Compound, Space group, Theory, Remark, Heat of formation [eV/atom], experimental value
Pd₆AuAl₂, No. 69, r2SCAN meta-GGA, -, -0.56, -
Sr₂GeO₄, No. 139, SevenNet-0 (machine-learned potential), -, -2.46, -
LiO₄Cl, No. 137, r2SCAN+D4, doubtful: it includes the strain energy of another functional's geometry, -0.61, LiO4Cl (Pnma): formation enthalpy -381 kJ/mol (298.15 K)
Ca₄Pd₃Zn, No. 25, DFT (PBEsol), -, -0.55, -